DFT results

Formula  Space group  Method  Remark  Highest zone-center phonon frequency [cm⁻¹]
Al3As5Ga3P  P3m1  PET-OMat-S (machine-learned potential)  without LO-TO splitting  419